First-principles data

crystal; symmetry; case; theory; remark; result
cubic Rb₂AgSbCl₆; -; -; LDA (VWN); -; directionally averaged hole effective mass (harmonic mean) 0.377 mₑ
NaCrP₂O₇; P2₁, monoclinic; -; PBE+U; -; ΔHf -2.66 eV per atom
YbPbTe2; R-3m; -; SevenNet-0 (machine-learned potential); -; C44 25.66 GPa
Ga5Al3As4Sb4; Cm; +1% uniaxial strain along [100]; DFT-LDA; -; "energy relative to the unstrained structure 0.807 meV/atom; σ (uniaxial, tension positive) 1.092 GPa"
tungsten molybdenum nitride (W₄MoN₅); P6̄m2, hexagonal; -; optB88-vdW; -; density of states within about 0.2 eV of the Fermi energy 0.544 states/eV per atom
Ta2TiMoS8; Pmm2; -; optB88-vdW; -; cell volume per atom 19.2 Å³ per atom
CaLa4HgSe8; I-4; -; PBE+D3(BJ); -; ΔHf -1.85 eV per atom
HfTaN2; P-3m1; -; rev-vdW-DF2; -; lowest optical phonon frequency at Γ (imaginary shown as negative) 123.5 1/cm
molybdenum nitride (MoN); P6₃/mmc, hexagonal; -2.4% biaxial strain in the (0001) plane, other dimensions held; DFT (PBEsol); -; "density of states within about 0.2 eV of the Fermi energy 0.347 states/eV per atom; energy relative to the unstrained structure 32.83 meV/atom; mean biaxial stress (tension positive) -23.73 GPa"
cesium mercury cadmium telluride (Cs₄HgCdTe₂); R3̄m, rhombohedral; +2% biaxial strain in the (0001) plane; HSE06@PBE; doubtful: the k-points may have missed a band edge, or a crossing of bands; theoretical electronic band gap 2.27 eV
NbWCO; Pmma, orthorhombic; -; SCAN; -; density of states within about 0.2 eV of the Fermi energy 0.479 states/eV per atom
ε-FeSi; P2₁3, cubic; -; DFT (PBEsol); -; cell volume per atom 10.7 Å³ per atom
GeSi2C2Sn; P3m1; +3.6% biaxial strain in the (0001) plane, other dimensions held; DFT (PBEsol); -; "mean nearest-neighbour distance 2.017 angstrom; distance from silicon to the closest atom in its first coordination shell 1.874 angstrom; longest Si–neighbour distance in the first coordination sphere 2.162 angstrom"
Cd₃HgS₂Se₂; P3m1, trigonal; -; MACE-MPA-0 (machine-learned potential); -; cell volume per atom 28.4 Å³ per atom
W-Ta compound W₂Ta; Fmmm, orthorhombic; on the lattice of W2Mo; MS2; -; "density of states within about 0.2 eV of the Fermi energy 0.428 states/eV per atom; mean Fermi velocity ⟨vF⟩ 8.065 10⁵ m/s"
barium chloride (BaCl₂); P6̄2m, hexagonal; -2% uniaxial strain along [0001]; DFT (PBEsol); -; "energy relative to the unstrained structure 1.519 meV/atom; σ (uniaxial, tension positive) -0.793 GPa"